Calculated properties

Formula, Space group, Case, Functional, Remark, Result
BiGeTe3, P2_1/m, "isolated sheet, thickness 1 layer", DFT-r2SCAN, doubtful, DOS within ~0.2 eV of E_F 0.419 states/eV per atom
RuZn4, I4/m, "(110) facet, 4.4 Å thick layer", DFT-r2SCAN, -, nearest-neighbor distance averaged over all atoms 2.528 Å; slab thickness between the outermost nuclei 3.177 Å; minimum nearest-neighbour distance 2.488 Å
CFLaN2, Cmcm, "(100) facet, 3.8 Å thick layer", DFT-HSE06, doubtful, surface energy per unit area 0.36 J m⁻²
TaV3Mo4, Pmmm, "W substituting for V (site 1 of 2), 1 in 12", DFT-PBEsol, -, DOS within ~0.4 eV of E_F 0.752 states/eV per atom
Al3Pd2PtZr3, P-62m, "(10-10) facet, 6.0 Å thick layer", r²SCAN+SOC, -, DOS within ~0.2 eV of E_F 0.658 states/eV per atom
Hf4N2Zn, P2_1/m, "neutral nitrogen self-interstitial, 28 atoms per supercell", DFT-HSE06, -, DOS within ~0.4 eV of E_F 0.213 states/eV per atom
ScVB4, P6/mmm, -, OFR2, doubtful: it includes the strain energy of another functional's geometry, E_form -0.85 eV/atom
HfO6Pb2Sn, R3, "neutral lead vacancy (site 1 of 2), 30 atoms per supercell, pure elements as reference", PET-MAD-S 1.6 (machine-learned potential), -, defect formation enthalpy ΔH_f 4.34 eV